| compound | symmetry | system | theory | result |
|---|---|---|---|---|
| InSc₂N₃ | P3̄m1, No. 164 | -1.2% biaxial strain in the (0001) plane | LAK | energy relative to the unstrained cell 5.469 meV/atom; mean in-plane stress, positive in tension -5.588 GPa |
| SnZnMg | P6₃mc, No. 186 | - | PBEsol | resistivity times mean free path, ρλ (in the basal plane) 15.87 10⁻¹⁶ Ω m²; resistivity times mean free path, ρλ (along c) 21.08 10⁻¹⁶ Ω m²; Poisson's ratio (Hill average) 0.325; longitudinal speed of sound in a polycrystal 3.909 km/s; transverse speed of sound in a polycrystal 1.990 km/s; elastic Debye temperature 241.1 K |